Calculations on the etch step (*N)3Si(OH) + H2O(g) → (*N)2Si(OH)2 + *NH (H2O breaking the Si-N back bond) on (10-10)-oriented β-Si3N4 covered by NH2 and NH species at respective areal densities of 4.5 and 4.5 per nm² (A_cell = 1.32 nm²) with rev-vdW-DF2//r2SCAN+rVV10 (remark: not checked against measurements) yield an energy of adsorption before reaction (negative = favourable) of -0.59 eV and an E(product) − E(separated reactants) at the best site found of -0.27 eV.